Computed values

With BLYP, we obtain for HgCr2S4 in I41/amd (remark: doubtful) a DOS near EF (about ±0.4 eV) of 0.060 states/eV per atom and a spin polarization P close to the Fermi level of 32.29 %.